DFT results

compound	space group	theory	remark	density of states within about 0.4 eV of the Fermi level [states/eV per atom]	spin polarisation near the Fermi level [%]	largest spin moment on one atom [μB]
tantalum molybdenum vanadium sulfide (Ta2MoVS8)	Pmm2, no. 25	HSE06+D3(BJ)	doubtful: the cell isn't fully relaxed	0.174	5.26	1.415